Crystal, Symmetry, Functional, Result
Sc2Ni4AlSi3, P-4m2, r²SCAN, mean Bader basin volume (Sc) 10.9 Å³; mean Bader basin volume (Ni) 16.2 Å³; mean Bader basin volume (Al) 6.3 Å³; mean Bader basin volume (Si) 15.3 Å³
RaSiO3, P212121, r²SCAN, mean Bader basin volume (Ra) 29.5 Å³; mean Bader basin volume (Si) 2.8 Å³; mean Bader basin volume (O) 17.6 Å³
TlGaUCl6, P-31c, r2SCAN+U, mean Bader basin volume (Tl) 34.4 Å³; mean Bader basin volume (Ga) 24.4 Å³; mean Bader basin volume (U) 19.2 Å³; mean Bader basin volume (Cl) 35.7 Å³
Y5Sn3S, P63/mcm, r²SCAN, mean Bader basin volume (Y) 17.4 Å³; mean Bader basin volume (Sn) 41.4 Å³; mean Bader basin volume (S) 24.4 Å³